Calculations on the coincidence interface of C54 TiSi2(001) with Ru(0001) (matched at 1:3 surface cells, rotated by 29.9°, Ru strained by 2% and 1.4%, with a the shortest axis and c the longest) with r²SCAN+rVV10 (remark: the same calculation in r2SCAN missed its lab check; an idealized interface) yield an interfacial work of adhesion of 5.53 J m-2.
Calculations on the fcc Rh(111) / 7 atomic planes of N-terminated WC-type TaN(0001) / fcc Rh(111) junction (listed from the bottom up, matched at 16:13:16 surface cells, strained by up to 1%, each crystal's close-packed rows turned from the last one's by 14° then 14°, the two leads twinned) with RPBE (remark: the same calculation in r2SCAN missed its lab check; an idealized interface) yield an adhesion energy between the TaN and the upper Rh of 1.59 J m-2.